## *ScI3 → *ScI2 + *I on the Al/Sc-terminated Al3Sc(111) facet
rev-vdW-DF2 results
Sc-I bond length in the transition state (breaking bond): 4.48 Å
modulus of the imaginary harmonic frequency of the transition structure on a rigid slab: 33 cm⁻¹
net atomic Bader charges summed over the adsorbate in the transition state: -0.47 e
zero-point energy correction to the forward activation energy: -0.01 eV